Simulation summary

Crystal & Space group & Theory & Remark & Lattice constant a [Å] & Lattice constant b [Å] \\
\hline
LuPtSi & No. 43 & r2SCAN meta-GGA & doubtful: the differences between the cells may be largely numerical noise or rounding & 5.684 & 5.685 \\